{"formula": "Li2MgAg(311)", "sg": "Fm-3m", "xc": "DFT (r2SCAN)", "γ_surf [J/m2]": 0.69}